First-principles data

A Zn atom (bonded to 3 O; to 4 O without the defect; 1.71 Å from the defect) at an O vacancy (charge 0; the missing O was bonded to 1 In and 2 Zn; nearest metals In at 1.7 Å, Zn at 1.7 Å, Zn at 2.9 Å, Ga at 3.1 Å and Ga at 3.3 Å) in a-InGaZnO4 at a low density of 5.24 g/cm³ was studied in DFT-r2SCAN (remark: not checked against measurements; a learned potential made the glass; with the core hole its sign may differ), where its Zn 1s binding energy shift without final-state effects, relative to the Zn average in the defect-free film equals 0.70 eV and its Zn 1s BE shift (initial state only, same atom, defective minus pristine) equals 0.65 eV.

Within PBEsol on r2SCAN+rVV10 geometries, oxygen-deficient Be-doped rutile TiO2 (1 Ti-site Be and 1 O vacancy in 8 f.u.) (lowest-energy configuration found, relaxed to zero stress, space group P1, parent rutile axes with a ≤ b) (remark: not checked against measurements) is found to have an average Born effective charge of O along the a axis of -2.67 e, a bb component of the Born effective charge tensor averaged over O sites of -2.62 e and an average Born effective charge of O along the c axis of -3.11 e.

Within r2SCAN on r2SCAN+rVV10 geometries, an N atom (in C8H25HfN4; bonded to H, 2 C and Hf; donating 2 H bonds to O) of reacted Hf(NMe2)4 (turned into C8H25HfN4 (with H from the slab, on O)) on 4H-SiC(0001) surface with one OH bonded to each topmost Si atom (coverage 1.02 × 10¹⁴ cm⁻²) (remark: an idealized termination; other products may be lower) is found to have a ground-state q_Bader(N) of -1.26 e, a N Bader charge (core-hole state, incl. hole charge) of -1.26 e and an adsorbate's uptake of Bader electrons in response to core ionisation (overstates the charge transfer) of 0.10.

an unsupported 6-cation-layer (100) slab cleaved from ferroelectric o-ZrO2 (Pca21) (polar axis along c, clean surfaces) was studied in HSE06 on r2SCAN+rVV10 geometries (remark: not checked against measurements; the k-mesh can miss a band edge), where its ionisation potential averaged over the two faces equals 8.30 eV, its electron affinity χ (two-surface average) equals 3.19 eV and its calculated E_gap (counting any surface states) equals 5.10 eV.

The initial uptake of tetrakis(dimethylamido)titanium with no inhibitor on bare Cu(111) surface relative to amorphous SiO2 with 4.1 OH nm⁻² (precursor pressure of 10 Pa) was studied in transition-state theory on rev-vdW-DF2//r2SCAN+rVV10 (no better than guessing on published processes) (remark: this method missed its lab check on sticking probabilities; first steps on ideal surfaces, not a film's selectivity; one patch of a glass that a learned potential made; the slab has a lower form; this approach missed its lab check on selectivity; uptake on Cu(111) may be too high; uptake on SiO2 may be too high), where its lg of the substrate-to-substrate uptake rate ratio, Cu(111) divided by SiO2, T = 150 °C equals -6.4, its lg of the substrate-to-substrate uptake rate ratio, Cu(111) divided by SiO2, T = 250 °C equals -6.3 and its lg of the substrate-to-substrate uptake rate ratio, Cu(111) divided by SiO2, T = 350 °C equals -5.1.

Be4B (No. 129) (r2SCAN-optimized geometry) was studied in LAK + Boltzmann transport with a constant mean free path (remark: the same calculation in r2SCAN missed its lab check; so anisotropic that a polycrystal's value can lie far from the mean), where its low-field ordinary Hall constant at 295 K for a field applied along the a direction (positive if hole-like) equals 1.36 ×10⁻¹⁰ m³/C, its weak-field ordinary Hall constant at 295 K for a c-axis field (positive if hole-like) equals -0.568 ×10⁻¹⁰ m³/C and its direction-averaged ordinary low-field Hall coefficient RH at 295 K (negative for electrons) equals 0.718 ×10⁻¹⁰ m³/C.

Within HSE06 on r2SCAN geometries, a Ga atom (bonded to 4 O; 2.58 Å from the defect) at an O vacancy (charge +2; the missing O was bonded to 2 In and 2 Ga; nearest metals In at 2.2 Å, Ga at 2.4 Å, In at 2.5 Å, Ga at 2.6 Å and Ga at 3.4 Å) in a-In-Ga-O (cation ratio In:Ga = 3:1) (remark: such values missed their lab check; a learned potential made the glass; includes a lasting rearrangement of the glass) is found to have a C_Q (e²qQ/h) of ⁷¹Ga of 23.3 MHz.

beta-Ca (r2SCAN-optimized geometry) was studied in LAK + Boltzmann transport with a constant mean free path (remark: the same calculation in r2SCAN missed its lab check; the lattice has imaginary phonons at 295 K in one or more functionals), where its apparent Hall density at T = 295 K based on the magnitude of the average RH equals 4.81 ×10²² cm⁻³ and its Hall mobility per nm of mean free path at 295 K equals 1.21 cm²/(V s).